We ran scalar-relativistic CCSD(T) on the vanadium–tungsten neutral-atom pair in isolation (ΔE = E_pair − ΣE_atom, lowest electronic state identified) (remark: not checked against measurements; lacks spin-orbit coupling, which matters here) and found that its V(r = 1.1 Å) is 69.71 eV, its V(r = 1.2 Å) is 38.84 eV, its V(r = 1.3 Å) is 20.15 eV, its V(r = 1.4 Å) is 9.138 eV, its V(r = 1.5 Å) is 2.954 eV and its V(r = 1.6 Å) is -0.189 eV.